compound; symmetry; system; theory; remark; result
InPtNa2; P6_3/mmc; -; r2SCAN; -; bulk modulus B0 45 GPa
GaTi2B2; P-6m2; (11-20) surface plane; r2SCAN; -; surface formation energy 2.5 J/m^2
CeSn7O16; P-421m; no spin; HSE06; -; calculated band-gap energy 3.1 eV
GeSiO4; Cmmm; temperature: 300, grain: 20, mass of: Si, mass: 72.6; Boltzmann equation in r2SCAN, with Si's mass set to 72.6; -; "average lattice thermal conductivity at 300 K (BTE, r2SCAN) with the atomic mass of one element changed 48.95 W/m-K; largest eigenvalue of κ_lat (r2SCAN, phonon BTE, T = 300 K, one element's mass altered) 63.92 W/m-K; lattice thermal conductivity along the least conductive direction at 300 K (BTE, r2SCAN, one element's atomic mass modified) 37.90 W/m-K; ratio of maximum to minimum directional lattice thermal conductivity at 300 K from the Boltzmann transport equation with r2SCAN and an altered atomic mass for one element 1.69; κ_lat (avg., isotopically pure, 300 K, r2SCAN-BTE, mass of one element modified) 50.82 W/m-K; mean relative phonon linewidth at 300 K (BTE, r2SCAN, one element's mass changed) 0.79 %"
Pd3S; Cmcm; -; r2SCAN; -; "λ⟨ω²⟩ 72 meV²; ω_log (r2SCAN, with any SOC correction) 12.6 meV"
WP; I4_1md; spin-orbit: if heavy; the Boltzmann equation for a metal (r2SCAN, scaled by Ziman's formula, with PBEsol's spin-orbit correction); -; Ziman resistivity ρe-ph at T = 77 K (r²SCAN plus SOC correction, if any) 3.89 μΩ-cm
Cd3HgSb3As2P3; P2_1; -; strained cells' stresses (r2SCAN); -; longitudinal modulus used as AMSET input 77 GPa
Al2GeAs; P-4m2; -; r2SCAN; -; total magnetic moment per atom 0.0 μB per atom
SnRhZr; Cm; -; r2SCAN; -; "ρ_calc 8.47 g/cc; energy above the lowest-energy combination of other phases -29 meV atom⁻¹; cohesive energy (E_coh) 5.63 eV/atom"
LiLa3Y3Al3Se14; P1; (001) surface; r2SCAN+rVV10; -; surface formation energy 0.7 J/m^2
Be3TeO6; R-3; -; r2SCAN; -; ε∞ (r2SCAN) 2.95
Bi2Ba3O; Cmcm; (131) surface plane; r2SCAN+rVV10; -; surface formation energy 0.5 J/m^2
ZnMgBr4; P2_1/c; (012) surface plane; r2SCAN; -; surface formation energy 0.1 J/m^2
NdKF4; P-6; -; r2SCAN; 4f moments left out; total magnetic moment per atom 0.0 μB per atom
Co2La3Ge2H3O; Imm2; -; r2SCAN; -; "maximum local magnetic moment 1.12 μB; net magnetization 0.00 T; magnitude of the spin polarisation P at the Fermi energy 0.00 %"
Li3MgHf12N16; C2/m; -; r2SCAN; -; mean atomic volume 11 Å^3/atom